At the DFT-PBEsol level, hexagonal InAl₂C (indium aluminum carbide) in P6₃/mmc, #194 shows an elastic constant C33 of 229.3 GPa, an elastic constant C44 of 27.75 GPa, a Hill-averaged Poisson ratio of 0.263, a longitudinal sound speed in the polycrystalline material of 6.026 km s⁻¹, a transverse sound velocity v_t of the polycrystalline aggregate of 3.418 km s⁻¹ and a Debye temperature Θ_D from the average sound velocity of 462.0 K. At the DFT (r2SCAN) level, tetragonal Mg₅Pt₃ intermetallic in I4/mcm, #140 shows an atomic volume of 17.4 Å^3/atom. According to HSE06@PBE, rhombohedral Ba₂MgB₂O₆ in R3̄m, #166 has a theoretical largest energy gap near the Fermi level of 6.793 eV and a theoretical HOMO-LUMO energy gap ΔE_HL of 6.793 eV. According to PET-OMat-S+D3(BJ) (machine-learned potential), tetragonal BSi₂P in I4̄2d, #122 has a bulk elastic modulus of 123 GPa. According to DFT-PBEsol, tetragonal Sr₂MgAg intermetallic in P4/mmm, #123 has a bulk elastic modulus of 26 GPa. At the GW (G0W0@r²SCAN) level, 4H-SiC shows a theoretical largest energy gap near the Fermi level of 3.211 eV and a theoretical HOMO-LUMO energy gap ΔE_HL of 3.211 eV. Measurements on SiC (P63mc) find a band gap of 3.26 eV (4H, below 5 K). At the hybrid DFT (HSE06) level, a (112̄0)-oriented film of YIr₂O₆ (yttrium iridium oxide) (thickness: approx. 10 Å, indexing: ordered cell, substitution: C for outermost O) shows a theoretical bandgap of 0.00 eV. At the PBEsol+DMFT level, a neutral F interstitial in MnZn2WO6 in R3 (40-atom cell) (remark: not the ground state) shows a largest long-lived d-shell local moment in the paramagnetic state of 4.826 μB and a largest instantaneous d-shell moment m_inst of 4.844 μB. According to rev-vdW-DF2, the (101̄0) face of hexagonal Zr₃Rh₂PdAl₃ intermetallic in P6̄2m, #189 (6.2 Å thick film) has a workfunction of 3.92 eV. According to AM05, monoclinic Ti₃Rh₆FeCo₂ intermetallic in C2/m, #12 (remark: not the ground state) has a density of states within about 0.4 eV of the Fermi energy of 1.083 states/eV per atom, a spin polarisation of the electronic states near the Fermi level of -9.88 % and a maximum local spin moment of 2.232 μB. According to DFT (r2SCAN), the V_Sc⁰ defect (11-fold site) in orthorhombic Sc₅Ge₃ (scandium germanide) in Fmmm, #69 (32-atom simulation cell) has a density of states within about 0.4 eV of the Fermi energy of 0.844 states/eV per atom. At the r²SCAN+D3(BJ) level, the S_Cl defect (site 2 of 3) in trigonal La₂H₂Cl₃I in P3m1, #156 (site fraction 1/12) shows an energy of substitution of 3.14 eV.